Within r2SCAN, Al4EuRhSi2 (space group P4/mmm) is found to have a volume dependence of the magnetic moment, ∂ln m/∂ln V of -0.04 and an incompressibility K of 99.0 GPa.

Within r²SCAN+rVV10, the 237Np Mössbauer spectrum of CsPdNpTe3 (space group P21/m) is found to have a Np Mössbauer isomer shift with respect to NpAl2 of 11 mm/s.

Br8KTl2U (space group P2/m) was studied in HSE06, where its calculated band-gap energy equals 1.51 eV.

AlAuSn (space group P4/nmm) was studied in r2SCAN, where its electric field gradient Vzz at Al equals 0.71 ×10²¹ V/m², its η of the EFG at Al equals 0.00, its absolute value of eQV_zz/h at the aluminum nucleus equals 2.51 MHz, its frequency of the uppermost Al NQR line equals 0.752 MHz, its electric field gradient Vzz at Sn equals -12.8 ×10²¹ V/m² and its η of the EFG at Sn equals 0.00.

Within r²SCAN+rVV10, C6H12N6O10Zn (space group P-1) is found to have an average partial charge on zinc by Bader partitioning of 1.40 e, an average partial charge on carbon by Bader partitioning of 0.44 e, an average partial charge on oxygen by Bader partitioning of -0.84 e, an average partial charge on nitrogen by Bader partitioning of -0.21 e and an average partial charge on hydrogen by Bader partitioning of 0.47 e.

Within r2SCAN, Ag4Al2CaMg (space group R-3m) is found to have a Ca 3d PDOS at EF (states/eV/Ca atom) of 0.48, an Ag 4d PDOS at EF (states/eV/Ag atom) of 0.050 and an Al 3p PDOS at EF (states/eV/Al atom) of 0.59.

When CsEuS4Si (orthorhombic) is measured, the density is 3.856 g/cm³ (X-ray density). Within r²SCAN+rVV10, CsEuS4Si (space group P2_12_12_1) is found to have a shear elastic modulus of 13.2 GPa, an elastic modulus of 33.5 GPa, a Poisson's ratio ν of 0.27, a ρ_calc of 3.82 g/cc, an incompressibility K of 23.8 GPa and a universal anisotropy index (5G_V/GR + KV/KR − 6) of 0.71.

Within r2SCAN, FrGaGe (space group P-6m2) is found to have an average partial charge on francium by Bader partitioning of 0.69 e, an average partial charge on gallium by Bader partitioning of 0.07 e and an average partial charge on germanium by Bader partitioning of -0.76 e.

Cs3InBi2 (space group Ibam) was studied in r²SCAN+rVV10, where its elastic modulus c44 equals 3.7 GPa, its elastic modulus c55 equals 8.2 GPa and its elastic modulus c66 equals 4.9 GPa.

Within r²SCAN+rVV10, CIU (space group C2/m) is found to have a calculated SOC-corrected band gap of 0.00 eV.

Within r2SCAN, NdNi2Sn2 (space group P4/nmm) is found to have a N(EF) of 0.57 per eV per atom.

AlBa3P3 (space group Cmce) was studied in r²SCAN+rVV10, where its ⟨V_Bader⟩(Ba) equals 29.2 Å3, its ⟨V_Bader⟩(Al) equals 6.5 Å3 and its ⟨V_Bader⟩(P) equals 39.3 Å3.

Within r²SCAN+rVV10, AuCl2Cs (space group R-3m) is found to have a splitting of the top two valence bands of 0.00 eV.

Ce2O4SiTe (space group Pbcm) was studied in r²SCAN+U, where its magnetisation μ0M equals 0.18 T.

Within r2SCAN, Au2CuMg8 (space group Immm) is found to have an optical absorption per unit volume of a small spherical particle in water between 400 and 700 nm of 11 μm²/μm³ and an optical absorption per unit volume of a small spherical particle in water between 700 and 1350 nm of 4.0 μm²/μm³.

Within r2SCAN, Ca3MnN3 (space group P63/m) is found to have an absolute value of eQV_zz/h at the manganese nucleus of 16.3 MHz, a frequency of the uppermost Mn NQR line of 4.90 MHz, an electric field gradient Vzz at N of -1.08 ×10²¹ V/m², a η of the EFG at N of 0.94, an absolute value of eQV_zz/h at the nitrogen nucleus of 0.532 MHz and a frequency of the uppermost N NQR line of 0.525 MHz.

Within r2SCAN, Ag3Au12Mn (space group P4/mmm) is found to have a magnetic moment per atom of 0.00 Bohr magnetons per atom.

AuCa2Cu3Ge4 (space group P-4m2) was studied in r2SCAN, where its elastic modulus c11 equals 123 GPa, its elastic modulus c12 equals 52.8 GPa, its elastic modulus c13 equals 75.7 GPa, its elastic modulus c33 equals 139 GPa, its elastic modulus c44 equals 27.3 GPa and its elastic modulus c66 equals 30.2 GPa.

Within r2SCAN, Au8MgPd6 (space group R-3) is found to have an optical absorption per unit volume of a small spherical particle in water between 400 and 700 nm of 17 μm²/μm³ and an optical absorption per unit volume of a small spherical particle in water between 700 and 1350 nm of 5.7 μm²/μm³.

Within r²SCAN+U+rVV10, tungsten(V) chloride (space group C2/m) is found to have a calculated band-gap energy of 1.28 eV.

Within r2SCAN, Hf3Zn2Ga4 (space group C2/m) is found to have an elastic modulus c46 of 9.9 GPa.

CoCrTe4 (space group P2/m) was studied in r²SCAN+rVV10, where its average partial charge on cobalt by Bader partitioning equals 0.15 e, its average partial charge on chromium by Bader partitioning equals 0.90 e and its average partial charge on tellurium by Bader partitioning equals -0.26 e.

Within r2SCAN, Au2Ga2La (space group I4/mmm) is found to have an atomic volume of 20.9 A^3/atom.

C7H8KNO3 (space group P2_1/c) was studied in r²SCAN+rVV10, where its per-atom electron population of the occupied N(2p) states equals 4.1, its N 2p-band center vs. VBM (occupied states) equals -5.38 eV, its per-atom electron population of the occupied H(1s) states equals 0.6 and its H 1s-band center vs. VBM (occupied states) equals -6.41 eV.

Within r2SCAN, AlC2Ta4Zn (space group P-6m2) is found to have an absolute value of eQV_zz/h at the aluminum nucleus of 14.3 MHz, a frequency of the uppermost Al NQR line of 4.30 MHz, an electric field gradient Vzz at C of 0.23 ×10²¹ V/m² and a η of the EFG at C of 0.00.

Within r2SCAN, Ag3Te2 (space group Ibam) is found to have an unscreened Drude plasma energy of 3.47 eV, a lowest bare plasma energy over all polarisations of 1.77 eV, a lowest bulk plasmon energy of 1.76 eV, an extent of the optically clear region above the plasmon energy of 0.00 eV, a solar absorptance of an opaque sample of 55 % and a luminous transmittance T_lum for a 10 nm thin film of 56 %.

Within r2SCAN, Ni3PdTi3 (space group P6_3/m) is found to have an electric field gradient Vzz at Ti of 1.48 ×10²¹ V/m², a η of the EFG at Ti of 0.40, an absolute value of eQV_zz/h at the titanium nucleus of 8.83 MHz, a frequency of the uppermost Ti NQR line of 1.86 MHz, an electric field gradient Vzz at Ni of 6.00 ×10²¹ V/m² and a η of the EFG at Ni of 0.42.

Within r2SCAN, CaLaY2 (space group P4mm) is found to have an E_f of 0.06 eV atom⁻¹.

Within r2SCAN, LaMg11In (space group C2/m) is found to have a La 5d PDOS at EF (states/eV/La atom) of 1.07, a La 4f PDOS at EF (states/eV/La atom) of 0.098, an In 5s PDOS at EF (states/eV/In atom) of 0.049 and an In 5p PDOS at EF (states/eV/In atom) of 0.40.

Tl2VHCl6 (space group P21/c) was studied in r²SCAN+U+rVV10, where its E_f equals -1.18 eV atom⁻¹.

Cu8K3S4Te2 (space group C2/m) was studied in r2SCAN, where its plasma frequency equals 1.82 eV, its root mean square (RMS) electron velocity on the Fermi surface equals 2.99 ×10⁵ m/s, its product of electrical resistivity ρ and carrier mean free path λ equals 50.8 ×10⁻¹⁶ Ω m², its min. plasma freq. equals 0.22 eV, its ħω_p (max) equals 2.82 eV and its ρλ along the most favorable axis equals 25.5 ×10⁻¹⁶ Ω m².

Within r2SCAN, Ir-193 Mossbauer data on GaIrLa3 (space group C2/m) is found to have a δ(Ir) relative to metallic Ir of 2.95 mm/s.